Computed values

(100) face of silicon, 2×1 reconstructed and covered with one hydrogen per dimer atom, after 0.8 hydrogen atoms per square nanometer are swapped for fluorine, recoil ejection of F from the surface, one trajectory with 6.766 eV imparted along the outward normal to the topmost atom, F, held to the surface by 1 F-Si bond, 1.18 nm² surface cell at 0 K; r2SCAN molecular dynamics; maximum restoring force F_max on F: 3.82 eV/Å; vertical distance risen by F at the point of strongest force: 0.45 angstrom; exit angle relative to the surface normal as the fluorine breaks free: 16 deg; kinetic energy of the outgoing fluorine atom transverse to the surface normal as it comes free: 0.07 eV; slab kinetic energy at the moment of F escape: 0.30 eV; largest displacement of any substrate atom when the fluorine atom breaks free of the surface: 0.43 angstrom